First-principles data

Cu on the Ni site (next to 1 Bi, 3 Ni and 6 Sn) in Ni₃Sn₃Bi [No. 8] (16.7% Cu) was studied in r2SCAN+SOC, where its density of states within about 0.4 eV of the Fermi level equals 0.412 states/eV per atom. Within SevenNet-0 (machine-learned potential), the (010) surface of In4GaPAs4 [Imm2] (6.3 Å film) is found to have a surface energy of 0.45 J/m².